Calculated properties

GeC₃O₈ (C2) / SevenNet-l3i5 (machine-learned potential) / bulk modulus 83 GPa
ordered GaSe₀.₂₅S₀.₇₅ (P3m1), +1.5% (0001) biaxial strain, out-of-plane dimension fixed / PBE / electron effective mass 0.17 m_e
Ge₂InSbTe₅ (P3m1), under uniaxial strain of -1.5% in the [11̄00] direction / rVV10 / lattice constant a 4.272 Å / lattice constant c 17.70 Å / density 5.997 g/cm³ / mean distance to the nearest neighbour 2.951 Å / shortest distance from Sb to its first shell of neighbours 3.043 Å / longest distance from Sb to its first shell of neighbours 3.215 Å [measured: unstrained Ge2InSbTe5 (trigonal, P-3m1): density = 6.4356 g/cm³ (X-ray density from lattice parameters)]
HfW2Mo3C6 (P3m1) / r2SCAN / volume 10.8 Å³/atom
ordered GaTe₀.₂₅Se₀.₇₅ (P3m1) / PBE+D3(BJ) / volume 25.7 Å³/atom
HfTiV₂N₄ (P2/m), +2% equibiaxial strain in (001) / PBEsol / density of states within about 0.2 eV of the Fermi level 0.542 states/eV per atom / energy relative to the unstrained cell 11.97 meV/atom / mean in-plane stress, positive in tension 10.08 GPa
beta-Y₂Si₂O₇ (C2/m), +3% equibiaxial strain in (001) / PBEsol / electron effective mass 0.54 m_e
Co₂Mn₃SbO₈ (R3̄m) / r2SCAN / magnetic moment 0.57 μB/atom
SnWSe4 (P2/m) / rev-vdW-DF2 / density of states within about 0.2 eV of the Fermi level 0.385 states/eV per atom
PbHfO2S (Pmm2) / MACE-MPA-0 (machine-learned potential) / volume 18.0 Å³/atom
MgZnSi₂O₆ (Cm) / PBEsol / volume 10.2 Å³/atom
ordered In₁.₅Al₀.₅O₃ (R3), +1% equibiaxial strain in (112̄0) / r2SCAN (remark: doubtful) / hole mass (harmonic mean over directions) 2.459 m_e
InGaO₃ (R3̄), +2.4% equibiaxial strain in (0001) / PBEsol / hole mass (harmonic mean over directions) 2.250 m_e / energy relative to the unstrained cell 14.12 meV/atom / mean in-plane stress, positive in tension 8.463 GPa
V₂CN (P3̄m1), ferromagnetic (101̄0) sheets with alternating magnetization / PBE / density of states within about 0.4 eV of the Fermi level 0.735 states/eV per atom / largest spin moment on one atom 0.000 μB
ordered Si₀.₅Sn₀.₅ (F4̄3m) / PBE / volume 27.9 Å³/atom
NiTe (P63/mmc), on the lattice of CrTe / MS2 / magnetic moment 0.43 μB/atom
VAl₃O₆ (R3), +1% equibiaxial strain in (0001) / PET-OMat-S+D3(BJ) (machine-learned potential) / energy relative to the unstrained cell 2.808 meV/atom / mean in-plane stress, positive in tension 4.887 GPa
GeTiO₄ (F4̄3m), -4.5% equibiaxial strain in (001) / PBE (remark: doubtful) / lowest optical phonon at the zone centre (negative if imaginary) -110.6 cm⁻¹
SnCl₄ (P2/c), +2.4% equibiaxial strain in (001) / r2SCAN+D3(BJ) / lattice constant a 6.458 Å / lattice constant b 7.365 Å / lattice constant c 6.161 Å / density 3.139 g/cm³ / mean distance to the nearest neighbour 2.396 Å / shortest distance from Cl to its first shell of neighbours 2.322 Å
Au₂In₂SeS₃ (C2) / PET-MAD-S 1.6 (machine-learned potential) / lowest optical phonon at the zone centre (negative if imaginary) 49.77 cm⁻¹
AgAuTe (Cmcm) / PBE+D3 / computed band gap 0.00 eV
TiRuO3 (R3c), -1% uniaxial strain along [0001] / r2SCAN / volume 10.3 Å³/atom
Hf₃TaSi₈ (C222), at the lattice parameters of Ti₃TaSi₈ / PBE / density of states within about 0.4 eV of the Fermi level 0.212 states/eV per atom
β-Pt₂Si, under uniaxial strain of +3% in the [11̄00] direction / r2SCAN / computed band gap 0.00 eV